When Ti_Ru in RuTlF6 (space group R-3) (1-in-4 replacement) is calculated with MS0, the net spin moment of the cell is 8 μB and the largest spin moment on one atom is 2.095 μB.